Simulation summary

* hydroxylated wurtzite ZnO(0001), with 5.6 bridging OH per nm², Zn atom (in C2H5O3Zn; bonded to C, and to 2 O of the surface) of the adsorbed product of the step O-ZnEt* + O3 → O-Zn(CH2CH2-OOOH)* (earlier: ZnEt2 binds at O-H and loses Et as C2H6), coverage 0.92 per nm²: r2SCAN ΔSCF on r2SCAN+rVV10 geometries (remark: its lab check passed, but had no case like this; the slab has an unscreened polarization field; the slab's own field lowers the top's lines by roughly 0.2 eV against the substrate's; the product may have lower forms) XPS chemical shift of Zn 2p3/2 from the substrate component 0.81 eV, Zn 2p3/2 CLS in the initial-state approximation, relative to the substrate peak 0.90 eV
* pristine surface of amorphous InGaZnO₄, surface Zn atom (bonded to 3 O, and to N of the adsorbate; 1.5 Å below the adsorbate-free surface's top heavy atom) beside intact adsorbed trisilylamine, adsorbed at an areal density of 0.86/nm²: HSE06 ΔSCF on r2SCAN+rVV10 geometries (remark: its lab check passed, but had no case like this; one small patch, and a learned potential made the glass; at best metastable, as a reacted form is lower) XPS chemical shift of Zn 2p3/2 from the substrate component 0.26 eV